Simulation summary

According to PBEsol, a neutral Sr interstitial (Srᵢ) in SrCa₂YPd (space group P4/mmm) (30-atom simulation cell) has a density of states within about 0.4 eV of the Fermi level of 1.048 states/eV per atom.

At the LDA level, a 2D sheet of VSnS₂Se₂ (space group P2/m) (1 ML) shows a net moment of 0.03 μB per atom.

According to PBEsol, the (110) surface plane of CoNiCu₃Al₅ (space group P4mm) (6.2 Å thick) has a largest spin moment on one atom of 0.000 μB.

According to HSE06, Pd₂Bi (space group Cmc2₁) (remark: doubtful: it includes the strain energy of another functional's geometry) has an energy of formation of -0.44 eV per atom.

At the PBEsol level, TiIn (space group Pmma) shows a density of states within about 0.2 eV of the Fermi level of 1.095 states/eV per atom.

According to r2SCAN, a neutral missing Se atom (v_Se) (site 1 of 2) in Cu₂FeSiSe₄ (space group Fmm2) (pure-element reservoirs, 32-atom supercell) has a defect formation energy of 3.17 eV.

According to r2SCAN+D3(BJ)-ATM, Cd at the Sn position (Cd_Sn) in Ti₃Sn (space group Pm-3m) (1 in every 8 substituted) has a density of states within about 0.4 eV of the Fermi level of 1.312 states/eV per atom.

At the HSE06+D3 level, a 2D sheet of Hf₂Zr₃Se₁₀ (space group C2/m) (N = 2 layers) shows an electron affinity of 5.00 eV.

According to r2SCAN, As at the S position (As_S) (site 3 of 4) in Hf₃NbS₈ (space group P-3m1) (1 in every 24 substituted) (remark: doubtful: it includes the strain energy of another functional's geometry) has a substitution energy of 3.11 eV.

At the r2SCAN level, a (110) slab of Y₃ZnGa₂ (approximately 10 Å thick) shows a work function of 3.53 eV.

According to r2SCAN+SOC, Ga at the Zn position (Ga_Zn) in Y₆RhZn (space group C2/m) (1 in every 4 substituted) has a density of states within about 0.4 eV of the Fermi level of 1.158 states/eV per atom.

According to HSE06, the (110) surface of RuWO5 (space group Amm2) (4.0 Å film) (remark: doubtful: the gap is so narrow that the bands may be crossed or inverted) has a computed smallest direct gap of 0.085 eV.